Calculated properties

Within TASK, Al2B3N4P (space group Imm2) (remark: doubtful) is found to have a conduction-band effective mass of 0.36 m_0.

Within PBEsol, CuNiIrBa (space group R3m) (-0.8% (0001) biaxial strain) is found to have an electronic DOS in a window of about ±0.2 eV centered on the Fermi energy of 0.659 states/eV per atom, an elastic strain energy of 2.489 meV atom⁻¹ and a mean biaxial stress (tension positive) of -2.496 GPa.